Calculated properties

MnPtGe (P-6m2, hexagonal), (11-20) slab, film thickness 6.4 Å; PBEsol+DMFT; maximum dynamically screened moment of a d shell in the paramagnetic state: 3.931 μ_B; largest equal-time local magnetic moment of any d shell: 4.030 μ_B
Sr2HfPbO6 (P21/c); r2SCAN+rVV10; calculated largest gap near EF: 2.875 eV; calculated electronic gap between occupied and empty levels: 2.875 eV